{"compound": "α-cristobalite SiO2(101) with a single-silanol density of 4.9 nm⁻²", "system": "band of the O-H stretch of hydrogen-bonded OH bonded to Si (the lower in wavenumber of 2 such; 2 modes per cell) at the reacting site after the step Ge-O-H* + HfCl4 → Ge-O-HfCl3* + HCl (earlier: GeCl4 binds at O-H and loses Cl as HCl, then H2O replaces the grafted group's Cl with OH, releasing HCl (three times)), cell area 1.6 nm²", "method": "r2SCAN+rVV10", "remark": "the product may have lower forms", "mean length of the stretching bonds [Å]": 0.977, "Cartesian force constant between the bond's two atoms (along the bond) [eV/Å²]": 41.9, "hydrogen-bond length from H to Cl or O [Å]": 1.99}
{"compound": "AlSb (aluminum antimonide)", "space_group": "F-43m", "system": "primary Sb recoil, 144-atom simulation box at 0 K, 4 bonded Al neighbours, knock-on along [1 0.08 0.09] at 55° to the direction towards one of them, Al atom 4.9 Å forward along the recoil axis and 1.6 Å off it", "method": "r2SCAN molecular dynamics", "remark": "not checked against measurements; from the kinematics of one head-on collision with a free atom", "minimum Xe ion energy to give the threshold recoil (for any lasting damage) [eV]": 13.7, "minimum electron energy to give the threshold recoil (for any lasting damage) [keV]": 508}
{"compound": "amorphous In-Ga-Zn oxide (In:Ga:Zn = 4:2:3)", "system": "O atom (bonded to 1 In and 2 Zn; to 2 In and 2 Zn without the defect; 2.71 Å from the defect) at an O vacancy with one H 3.5 Å away (charge -1; as H on metal; the missing O was bonded to 3 In and 1 Zn; the metals nearest to the vacant site are In at 1.9 Å, In at 2.2 Å, In at 2.2 Å, In at 2.4 Å and Zn at 2.9 Å)", "method": "r²SCAN", "remark": "such values missed their lab check; a learned potential made the glass; it may ionize in a larger cell; metals trap two of the electrons, and in HSE06 such forms are almost never as stable as charge +1", "quadrupole coupling C_Q of ¹⁷O [MHz]": 3.84, "field-gradient asymmetry η": 0.84}
{"compound": "the reaction Ir(MeCp)(chd)* → Ir(chd)* + (MeCp)* on Ir(211) precovered with 1.6 (MeCp) per nm²", "system": "1.82 nm² cell, chd: 1,3-cyclohexadiene", "method": "rev-vdW-DF2", "Ir-C distance in the transition state (breaking bond) [Å]": 2.46, "magnitude of the transition state's imaginary frequency (rigid slab) [cm-1]": 83, "net Bader charge on the adsorbate in the transition state [e]": -0.08, "zero-point correction to the forward barrier [eV]": 0.01}
{"compound": "Ge", "system": "vacancy complexed with a substitutional antimony atom, at the measured lattice, charge 0, spin 1/2, about Cs symmetry, nucleus: Ge with 4 Ge at 2.45 to 2.49 Å, 5.98 Å from the atom with the most spin, mean of 2 alike", "method": "HSE06", "remark": "the isotropic part lacks core polarization", "isotropic ⁷³Ge hyperfine coupling a [MHz]": -13.4, "axial ⁷³Ge hyperfine coupling b (A∥ = a + 2b) [MHz]": -1.02}
{"compound": "bare Si(111), with adatoms and rest atoms (2×2)", "system": "C atom (bonded to 3 H and C) of intact adsorbed acetic acid, coverage = 0.65/nm2", "method": "PBEsol ΔSCF on r2SCAN+rVV10 geometries", "remark": "not checked against measurements; the real surface's full reconstruction is left out; at best metastable, as a reacted form is lower; a bond of the surface opens", "core-level C 1s binding-energy shift (relative to C bonded to 3 H and C in gaseous AcOH) [eV]": -1.93}
{"compound": "θ-TaN(0001), with a full layer of NH in the places of the next N", "system": "reaction N-H* + MoO2Cl2 → N-MoO2Cl* + HCl (first ligand exchange), 0.89 nm² cell", "method": "rev-vdW-DF2//r2SCAN+rVV10", "remark": "not checked against measurements; its electronic state is in doubt", "reaction energy (from the separated reactants to the separated products) [eV]": -0.78}
{"compound": "unpassivated (010) face of β-Ga2O3", "system": "ordered monolayer of the phosphonic acid C10H6F17O3P (R-PO(OH)2 → RPO3H* + H*, R = 1H,1H,2H,2H-perfluorodecyl, H* on a surface anion), coverage 2.91 molecules nm⁻², 2 per surface cell", "method": "rev-vdW-DF2", "remark": "this kind of calculation missed its lab check; such changes were mostly too negative; protons moved, so the layer isn't quite the equation's product; includes a rearrangement of the surface", "change in work function on coating (the step in the vacuum level, with no band bending) [eV]": 0.63}
{"compound": "NbSi2 (niobium silicide)", "space_group": "P6222", "system": "Rh dissolved, chemical-potential range limited by precipitation of the pure elements or by vacancies forming spontaneously, without other compounds as competing phases", "method": "r²SCAN", "remark": "this method missed its lab check", "equilibrium activation energy of diffusion by Si vacancies, from its most stable site (Nb-rich) [eV]": 2.11, "equilibrium activation energy of diffusion by Si vacancies, from its most stable site (Si-rich) [eV]": 4.59}
{"compound": "InAlP2 (P-4m2) with Sn on 6.25% of the Al sites (6.8×10²⁰ cm⁻³)", "system": "ordered alloy, periodic array of neutral dopants, at the undoped r2SCAN lattice, no spin-orbit coupling", "method": "LAK on r2SCAN geometries", "remark": "not checked against measurements; one dopant per cell can't show mixed charge states", "number of free carriers per dopant in the host's bands": 0.00}
{"compound": "zircon-type ZrSiO4", "system": "substitutional fluorine on the oxygen site, total magnetic moment 1 μB for q = 0 and 0 μB for q = -1, metastable configuration at q = 0", "method": "DD-r2SCAN + one-dimensional multiphonon theory with HSE06 coupling", "remark": "one charge is never the lowest (negative U); near or past the s-wave limit, so it only shows fast capture; such values missed their lab check badly, and real capture can be far faster", "direct multiphonon capture cross-section at 300 K (electron capture at charge 0) [cm²]": 1.3e-14}
{"compound": "amorphous InGaZnO4 with a low mass density of 5.24 g cm⁻³", "system": "Ga atom (bonded to 4 O; 3.85 Å from the defect) at interstitial H (charge +1; as a hydroxyl; nearest metals Ga at 2.4 Å, In at 2.6 Å, Zn at 2.7 Å, Ga at 2.9 Å and Zn at 3.4 Å)", "method": "LAK on r2SCAN geometries", "remark": "such values missed their lab check; a learned potential made the glass", "quadrupole coupling C_Q of ⁷¹Ga [MHz]": 14.2}
{"compound": "Ti", "space_group": "P63/mmc", "system": "substitutional chromium atom", "method": "r²SCAN", "magnetic moment of Cr [μB]": 3.17, "shortest Cr-Ti distance [Å]": 2.84}
{"compound": "V(C5H5)2F(s)", "system": "P2/c molecular crystal with 4 formula units in the primitive unit cell", "method": "rev-vdW-DF2", "remark": "this method missed its lab check on differences between like compounds; melting and decomposition are ignored; this method overstates metal-organics' vapor pressures, on average over tenfold; this functional's sublimation energies depend on the pseudopotentials", "log10 of the vapor pressure in Pa (25 °C)": -1.8, "log10 of the vapor pressure in Pa (50 °C)": -0.4, "log10 of the vapor pressure in Pa (100 °C)": 1.7, "log10 of the vapor pressure in Pa (150 °C)": 3.3, "sublimation temperature at a vapor pressure of 1 Torr [K]": 384}
{"compound": "fragmentation of surface-bound SiH3N(CH3)2 into N(CH3)2 and SiH3 adsorbates on NiSi(010) (Ni and Si in the terminating layer, unit cell edges b < a < c)", "method": "harmonic transition-state theory on r2SCAN+rVV10//rev-vdW-DF2", "remark": "the same calculation in rev-vdW-DF2 missed its lab check on barriers; a pose with a barely broken bond is lower", "log10 of the backward rate constant in s⁻¹ (300 °C, per site at unit coverages)": 8.4}
{"compound": "clean GaN(10-10) slab", "system": "N atom (in C2H6N; bonded to 2 C, and to Ga of the surface) of reacted SiH(NMe2)3 (split into C4H13N2Si (on Ga and N) and C2H6N (on Ga)), coverage = 1.01/nm2", "method": "PBEsol ΔSCF on r2SCAN+rVV10 geometries", "remark": "not checked against measurements; other products may be lower", "core-level N 1s binding-energy shift (relative to N bonded to 2 C and Si in gaseous SiH(NMe2)3) [eV]": -1.11}
{"compound": "a-InGaO (In:Ga = 1:1)", "system": "O atom (bonded to 4 In; to 3 In without the defect; 3.42 Å from the defect) at an O vacancy (charge +2; the missing O was bonded to 3 In and 1 Ga; nearest metals In at 2.4 Å, In at 2.4 Å, Ga at 2.5 Å, In at 2.6 Å and Ga at 3.1 Å)", "method": "r²SCAN", "remark": "not checked against measurements; a learned potential made the glass; includes a lasting rearrangement of the glass; without the cell's charged background, about 0.2 eV higher per unit of positive charge; with the core hole its sign may differ", "initial-state O 1s binding-energy shift (relative to its element's mean in the defect-free film) [eV]": 0.01, "initial-state O 1s binding-energy shift (relative to the same atom without the defect) [eV]": 0.04}
{"compound": "non-crystalline HfO2 carrying 6.7 OH per nm² of surface", "system": "C atom (bonded to H and 2 C; one of 5 alike) of intact adsorbed PhSH, coverage = 0.84/nm2", "method": "HSE06 ΔSCF on r2SCAN+rVV10 geometries", "remark": "not checked against measurements; one small patch, and a learned potential made the glass", "core-level C 1s binding-energy shift (relative to C bonded to H and 2 C in gaseous PhSH, a mean over 5 such atoms) [eV]": -0.63}
{"compound": "amorphous In-Ga oxide (In:Ga = 1:5)", "system": "O atom (bonded to 2 In and 2 Ga; 2.66 Å from the defect) at an O vacancy holding one H (charge +1; as H on metal; the missing O was bonded to 1 In and 2 Ga; nearest metals Ga at 2.0 Å, In at 2.1 Å, Ga at 3.0 Å, Ga at 3.1 Å and Ga at 3.6 Å)", "method": "r²SCAN", "remark": "not checked against measurements; a learned potential made the glass; without the cell's charged background, about 0.2 eV higher per unit of positive charge; with the core hole its sign may differ", "initial-state O 1s binding-energy shift (relative to its element's mean in the defect-free film) [eV]": 0.44, "initial-state O 1s binding-energy shift (relative to the same atom without the defect) [eV]": -0.05}
{"compound": "CuAu-I ordered In0.5Ga0.5As", "space_group": "P-4m2", "system": "substitutional tantalum on the gallium site, total spin moment of 0 μB in the +2 charge state and 1 μB in the +1 charge state", "method": "r2SCAN + one-dimensional multiphonon theory with HSE06 coupling", "remark": "other routes probably dominate; such values missed their lab check badly, and real capture can be far faster", "direct multiphonon capture cross-section at 300 K (electron capture at charge +2) [cm²]": 1e-15, "direct multiphonon capture cross-section at 300 K (hole capture at charge +1) [cm²]": 1.9e-20}
{"compound": "RuSi", "space_group": "Pm-3m", "system": "dissolved Ni, rich limits set by the pure elements or spontaneous vacancies, ignoring other compounds", "method": "r²SCAN", "remark": "this method missed its lab check; may not be converged with the cell's size; this route is in doubt", "equilibrium activation energy of diffusion by Si vacancies, from its most stable site (Ru-rich) [eV]": 3.10, "equilibrium activation energy of diffusion by Si vacancies, from its most stable site (Si-rich) [eV]": 3.83}
{"compound": "Ni(iPr-dad) adsorbed on Al-terminated Ni2Al3(10-11)", "system": "iPr-dad: 1,4-diisopropyl-1,4-diazabutadiene", "method": "rev-vdW-DF2", "remark": "this method missed its lab check", "formation energy (against Ni(s), CH4(g), NH3(g) and H2(g)) [eV]": 4.58}
{"compound": "c-BN", "system": "nitrogen vacancy complexed with substitutional sulfur on the nitrogen site, charge +1, spin 1/2, about Cs symmetry, nucleus: B with 2 N at 1.55 Å, 1 S at 1.87 Å and 1 B at 2.00 Å, 2.66 Å from the atom with the most spin", "method": "HSE06", "remark": "a lower, rearranged state exists; in a test radical the isotropic part was over 25% off the all-electron value", "principal ¹¹B hyperfine value (smallest in size) [MHz]": 117, "principal ¹¹B hyperfine value (middle in size) [MHz]": 117, "principal ¹¹B hyperfine value (largest in size) [MHz]": 150, "core-polarization part of the isotropic ¹¹B hyperfine coupling [MHz]": -6.76}
{"compound": "reaction Mo(PhEt)2* → Mo(cyclo[C(CHCH3)CHCHCHCHCH])(PhEt)* + H* on Mo(321) precovered with 9.0 NH per nm²", "system": "1.67 nm² cell, PhEt: ethylbenzene", "method": "harmonic transition-state theory on r2SCAN+rVV10//rev-vdW-DF2", "remark": "the same calculation in rev-vdW-DF2 missed its lab check on clean surfaces' barriers; the layer rearranges into a higher form than its reference, and a lower one may exist; the search may have missed a lower arrangement of the layer; may be too fast, as any rise to the separated fragments isn't counted", "log10 of the forward rate constant in s⁻¹ (200 °C)": 2.2, "log10 of the forward rate constant in s⁻¹ (300 °C)": 3.8, "log10 of the forward rate constant in s⁻¹ (400 °C)": 4.9, "log10 of the reaction probability per collision from the gas (300 °C, if the layer doesn't block it)": -7.0}